DFT results

Q: What does r²SCAN give for interstitial F at the 90° Shockley partial in Si (Fd-3m) (Burgers vector 1/6⟨112⟩, line along ⟨110⟩, glide plane (111), core structure: glide set, with the single-period reconstruction, one defect per 15.4 Å of line)?
A: The distance from F to its nearest atom (in the bulk, charge +1) is 1.75 Å and the Löwdin charge of F (in the bulk, charge +1) is -0.41 e.